First-principles data

We ran r²SCAN+rVV10 shifted to the HSE06 gap on C16H12CdCl2N4O2 (space group C2/c) and found that its refractive index at 589 nm for light polarized along b is 1.68, its n (E ∥ a, λ = 589 nm) is 1.93 and its refractive index at 589 nm normal to the ab plane is 2.13.